Simulation summary

* Ge dangling bond backed by two Si and one Ge near the interface of SiO2 on relaxed Si0.25Ge0.75(001), at a depth of 1.4 Å in the Si0.25Ge0.75 from interface 1: HSE06 (remark: one site in one model; this method failed its lab check on Si and SiC) (0/-1) charge transition level above the VBM of Si0.25Ge0.75 0.51 eV, (0/-1) charge transition level below the CBM of Si0.25Ge0.75 0.32 eV, (0/-1) charge transition level above the VBM of amorphous SiO2 4.87 eV, depth of the (0/-1) defect level below the conduction band edge of amorphous SiO2 2.61 eV